Computed values

Q: What does r2SCAN+rVV10 give for the reaction Zn-O + H2O → Zn-OH + H-O of one molecule with one Zn-O bond in vitreous Zn$_2$SiO$_4$ (at one 1.93 Å bond picked for a low transition state, with the attacked Zn bonded to 4 O, and the leaving O to 1 Si and 2 Zn at angles of 107° and 117° to the bond, at the transition state) (remark: a learned potential made the glass; other bonds change too; the attacked bond doesn't fully break)?
A: The Bader charge on the attacked Zn atom is 1.35 e, the Bader charge on the leaving O atom is -1.47 e, the partial charge (Bader) on the molecule's O is -1.31 e and the QTAIM charge of the transferred H atom is 0.68 e.

Q: What does r2SCAN+rVV10 give for the reaction Zn-O + H2O → Zn-OH + H-O of one molecule with one Zn-O bond in vitreous InGaZnO$_4$ (at one 1.97 Å bond picked for a low transition state, with the attacked Zn bonded to 4 O, and the leaving O to 2 Zn and 2 In at angles of 84°, 113° and 166° to the bond, in the product) (remark: a learned potential made the glass; other bonds change too; the attacked bond doesn't fully break)?
A: The Bader charge on the attacked Zn atom is 1.32 e, the Bader charge on the leaving O atom is -1.32 e, the partial charge (Bader) on the molecule's O is -1.29 e and the QTAIM charge of the transferred H atom is 0.63 e.